First-principles data

Compound, Theory, Remark, "Relative permittivity ε_r (electronic contribution, averaged over directions)", Long-wavelength index of refraction (isotropic average)
chalcopyrite magnesium germanium diphosphide, PBEsol, doubtful, 9.728, 3.119